Simulation summary

crystal  system  theory  remark  result
gaseous ZrF4  10 Pa in 100 Pa of N2  unimolecular rate theory on CCSD(T)//PBE0-D3(BJ)  the same calculation in ωB97M-V missed its lab check on main-group rates; faster routes may be missing  log10(k_max / s⁻¹) for total one-step unimolecular decomposition at 100 °C, with k_max an upper bound -75.0; log10(k_max / s⁻¹) for total one-step unimolecular decomposition at 200 °C, with k_max an upper bound -54.4; log10(k_max / s⁻¹) for total one-step unimolecular decomposition at 300 °C, with k_max an upper bound -41.8; log10(k_max / s⁻¹) for total one-step unimolecular decomposition at 400 °C, with k_max an upper bound -33.2
gaseous AlBrI2  10 Pa in 100 Pa of N2  unimolecular rate theory on PBE0-D3(BJ)  the same calculation in ωB97M-V missed its lab check on main-group rates  log10(k_max / s⁻¹) for total one-step unimolecular decomposition at 100 °C, with k_max an upper bound -30.1; log10(k_max / s⁻¹) for total one-step unimolecular decomposition at 200 °C, with k_max an upper bound -21.2; log10(k_max / s⁻¹) for total one-step unimolecular decomposition at 300 °C, with k_max an upper bound -15.5; log10(k_max / s⁻¹) for total one-step unimolecular decomposition at 400 °C, with k_max an upper bound -11.5
gaseous Mo(N(CH3)2)4  10 Pa in 100 Pa of N2  unimolecular rate theory on ωB97M-V//PBE0-D3(BJ)  this method missed its lab check on main-group rates  log10(k_max / s⁻¹) for total one-step unimolecular decomposition at 100 °C, with k_max an upper bound -5.4; log10(k_max / s⁻¹) for total one-step unimolecular decomposition at 200 °C, with k_max an upper bound -1.0; log10(k_max / s⁻¹) for total one-step unimolecular decomposition at 300 °C, with k_max an upper bound 2.5; log10(k_max / s⁻¹) for total one-step unimolecular decomposition at 400 °C, with k_max an upper bound 5.1; temperature at which the upper bound on the total single-step unimolecular decomposition rate constant reaches 0.01 s⁻¹ 175 °C
gaseous WCl4  10 Pa in 100 Pa of N2  unimolecular rate theory on CCSD(T)//PBE0-D3(BJ)  the same calculation in ωB97M-V missed its lab check on main-group rates  log10(k_max / s⁻¹) for total one-step unimolecular decomposition at 100 °C, with k_max an upper bound -33.1; log10(k_max / s⁻¹) for total one-step unimolecular decomposition at 200 °C, with k_max an upper bound -22.7; log10(k_max / s⁻¹) for total one-step unimolecular decomposition at 300 °C, with k_max an upper bound -16.2; log10(k_max / s⁻¹) for total one-step unimolecular decomposition at 400 °C, with k_max an upper bound -11.8